Simulation summary

Calculations on tetragonal SrHfNi2Sb4 [P4mm, tetragonal] (at 2 GPa) with PBE yield a calculated band gap E_g of 0.00 eV.
With GLLB-SC, we obtain for rhombohedral Cs2LiInCl6 [R-3m, rhombohedral] (+0.8% biaxial strain in the (0001) plane) a calculated band gap E_g of 6.01 eV.
With PBEsol, we obtain for monoclinic ordered In0.5Ga1.5O3 [Cm, monoclinic] (+1.6% uniaxial strain along [001]) a calculated band gap E_g of 1.49 eV. Experimentally, In0.5Ga1.5O3 (alloy) has a band gap of 4.55 eV (film).
Calculations on monoclinic ZrPtS4 [C2/m, monoclinic] (+1.6% uniaxial strain along [001], other dimensions held) with PBE0@PBE yield a calculated band gap E_g of 1.80 eV.
Calculations on tetragonal FePt2Ni [P4/mmm, tetragonal] (+3% biaxial strain in the (110) plane) with PBE yield a calculated band gap E_g of 0.00 eV.
With LDA, we obtain for HfZr3CN3 [P3m1] (+2.25% shear strain between [1-100] and [0001]) a calculated band gap E_g of 0.00 eV.
Calculations on a free-standing 2D crystal of gallium telluride (GaTe) with LDA yield a calculated band gap E_g of 1.54 eV.
Calculations on thortveitite-type yttrium disilicate (-0.8% uniaxial strain along [001]) with mBJ yield a calculated band gap E_g of 6.73 eV.